SrRh2As2 [P3221]
functional: mBJ
computed band gap in mBJ: 0.00 eV

TiCdO₃ [R3c, rhombohedral]
functional: DFT-r2SCAN
net moment: 0.00 μB/atom

LaSnSbO6 [P312]
functional: DFT-r2SCAN
computed band gap: 4.00 eV

C15 Fe₂Sc, transition: Curie
functional: PBE force theorem
Curie-Weiss temperature by the force theorem: 1078 K
magnon bandwidth by the force theorem: 470 meV
spin-wave stiffness by the force theorem: 554 meV Å²

TaRbB₂O₆ [Pmn2₁, orthorhombic]
functional: DFT-PBE
density: 4.37 g/cm³
cohesive energy: 6.60 eV/atom

hexagonal Na3P [P63/mmc]
functional: HSEsol
computed band gap: 1.10 eV

CuMn₂KAs₂ [I4₁md, tetragonal]
functional: DFT-r2SCAN
largest altermagnetic splitting: 0.49 eV
mean altermagnetic splitting: 0.136 eV
lead of the best altermagnetic order over the best other: 4.2 meV per magnetic atom

CuLa₂RbS₆ [C2/m, monoclinic]
functional: r²SCAN+rVV10
volume: 25.0 Å³/atom

BeSbF₅ [P1, triclinic]
functional: r²SCAN+rVV10
density: 3.85 g/cm³
energy above competing phases: 23 meV/atom
cohesive energy: 4.51 eV/atom

TaRbO₂F₂ [P4/mmm, tetragonal]
functional: r²SCAN+rVV10
net moment: 0.00 μB/atom

Tl₂TiB₂O₆ [R3̄, rhombohedral]
functional: r²SCAN+rVV10
density: 6.20 g/cm³
energy above competing phases: 10 meV/atom
cohesive energy: 5.93 eV/atom

PbCs₂F₆ [P3̄m1, trigonal]
functional: DFT-HSE06
energy of formation: -2.50 eV/atom

BaPa2O6 [P63/mcm]
functional: r²SCANh
volume: 18.8 Å³/atom

CdPbAg₂S₄ [Pc, monoclinic]
functional: r²SCAN+rVV10
net moment: 0.00 μB/atom

MnLiS₂ [I4₁/amd, tetragonal]
functional: r²SCAN+rVV10
spin polarisation of a current along its best direction: 0.0 %
largest altermagnetic splitting: 0.00 eV
mean altermagnetic splitting: 0.000 eV

MnPd5P [P4/mmm]
functional: DFT-r2SCAN
volume: 14.9 Å³/atom